DFT results

According to TASK, elemental sulfur [No. 154] (+0.75% [0001] uniaxial strain) has a calculated band-gap energy of 2.90 eV. When unstrained S (Fddd) is measured, the band gap is 2.5 eV.
According to HISS, Sn3Pb3Si4Ge2 [No. 8] has a formation energy referenced to the Imm2 phases of Sn3Si2Ge and Pb3Si2Ge of 8.453 meV per atom.
At the DFT (PBEsol) level, MgZnIn4O8 [F-43m] shows a Poisson's ratio from the Hill-averaged bulk and shear moduli of 0.320, a vL (polycrystal) of 5.969 km s⁻¹, a transverse wave speed cT in a polycrystalline solid of 3.073 km s⁻¹ and a Debye characteristic temperature from elastic data of 438.6 K.
According to MGGAC, Rb3SbF6 [No. 146] has a calculated band-gap energy of 5.24 eV.